DFT results

[r2SCAN+rVV10] sulvanite-type Cu3VTe4, (100) slab: surface energy = 0.58 J/m2
[r2SCAN] Mn5Co3 [P4/mmm], (104) slab: surface energy = 2.22 J/m2
[r2SCAN+rVV10] As2Se2S [C2/m], (201) slab: surface energy = 0.22 J/m2
[r2SCAN] B2 MnNi, (210) slab: surface energy = 2.21 J/m2
[r2SCAN] Al11O15N [P1], (001) slab: surface energy = 1.58 J/m2
[r2SCAN] NbNi2Se3 [P21/m], (10-1) surface, no spin: surface energy = 0.06 J/m2
[r2SCAN] sulvanite (Cu3VS4), (311) slab (remark: may be polar): surface energy = 0.69 J/m2
[r2SCAN] Ti5CuSb3 [P63/mcm], (10-10) slab: surface energy = 1.24 J/m2
[r2SCAN] YNi5Ga7 [Imm2], (101) slab, non-spin-polarized: surface energy = 1.39 J/m2
[r2SCAN] Ni3(O2)4 [R-3], (01-12) slab: surface energy = 0.72 J/m2
[r2SCAN] Zr3GaO [Cmcm], (010) slab: surface energy = 1.62 J/m2
[r2SCAN] NaInS2 [R-3m], (10-14) surface: surface energy = 0.34 J/m2
[r2SCAN] Cs4Co3F10 [Cmce], (111) slab: surface energy = 0.32 J/m2
[r2SCAN] Y4Ni2Zn3 [P2/m], (001) slab, non-spin-polarized: surface energy = 1.15 J/m2
[r2SCAN] V8MoCr2 [C2/m], (100) slab: surface energy = 2.73 J/m2
[r2SCAN+rVV10] Cd5Se4S [P3m1], (10-10) surface: surface energy = 0.45 J/m2